compound & case & method & remark & sum of the sphere-projected local magnetic moments on the HfCl$_{4}$ at 497.03 fs [μ_B] & sum of the sphere-projected local magnetic moments on the HfCl$_{4}$ at 590.02 fs [μ_B] \\
\hline
(001) face of monoclinic HfO$_{2}$, reconstructed while bare and then modified by replacing O with 2 Cl at 5.7 per nm² & recoil ejection of HfCl4 from the surface, single trajectory, E$_{recoil}$ = 3.703 eV, HfCl$_{4}$ with its bridging ligands kicked collectively along the outward normal, 1 Hf–O + 2 Cl–Hf bonds to the surface, Hf depth 1.98 Å below the top atom, cell area 1.06 nm², 0 K & r2SCAN molecular dynamics & may be off, as the trajectory didn't conserve energy well & 0.00 & 0.00 \\